Computed values

| crystal | space group | functional | result | measured |
|---|---|---|---|---|
| NbRu₄Ge₃ | #139 | PET-OMat-S (machine-learned potential) | elastic stiffness c44 53.72 GPa; ν_VRH 0.377; longitudinal sound speed in the polycrystalline material 5.273 km s⁻¹; shear sound speed (polycrystalline) 2.345 km s⁻¹; Debye temperature Θ_D from the average sound velocity 322.6 K | - |
| Zr2MoSi2 | P4/mbm | PET-OMAD-S (machine-learned potential) | elastic stiffness c44 116.5 GPa; ν_VRH 0.246; longitudinal sound speed in the polycrystalline material 6.529 km s⁻¹; shear sound speed (polycrystalline) 3.787 km s⁻¹; Debye temperature Θ_D from the average sound velocity 489.5 K | - |
| HgSnSe | #156 | DFT (PBEsol) | elastic stiffness c44 19.29 GPa; ν_VRH 0.310; longitudinal sound speed in the polycrystalline material 2.362 km s⁻¹; shear sound speed (polycrystalline) 1.239 km s⁻¹; Debye temperature Θ_D from the average sound velocity 138.7 K | - |
| Ni₂AuIn | #123 | PET-OMat-S (machine-learned potential) | elastic stiffness c44 79.51 GPa; ν_VRH 0.329; longitudinal sound speed in the polycrystalline material 4.232 km s⁻¹; shear sound speed (polycrystalline) 2.135 km s⁻¹; Debye temperature Θ_D from the average sound velocity 290.4 K | - |
| UNiGa | #189 | SevenNet-l3i5 (machine-learned potential) | elastic stiffness c44 43.55 GPa; ν_VRH 0.383; longitudinal sound speed in the polycrystalline material 3.464 km s⁻¹; shear sound speed (polycrystalline) 1.508 km s⁻¹; Debye temperature Θ_D from the average sound velocity 197.0 K | Debye temperature = 290 K (single crystal, calorimetric, specific heat) |
| TaVGe | #189 | PET-OMat-S (machine-learned potential) | elastic stiffness c44 115.5 GPa; ν_VRH 0.319; longitudinal sound speed in the polycrystalline material 5.224 km s⁻¹; shear sound speed (polycrystalline) 2.694 km s⁻¹; Debye temperature Θ_D from the average sound velocity 360.7 K | - |
| Al₅P₂BiSb₂ | #160 | SevenNet-0 (machine-learned potential) | elastic stiffness c44 18.33 GPa; ν_VRH 0.329; longitudinal sound speed in the polycrystalline material 4.502 km s⁻¹; shear sound speed (polycrystalline) 2.272 km s⁻¹; Debye temperature Θ_D from the average sound velocity 254.4 K | - |
| chromium dioxide | #160 | r2SCAN+D3(BJ) | elastic stiffness c44 11.74 GPa; ν_VRH 0.266 | - |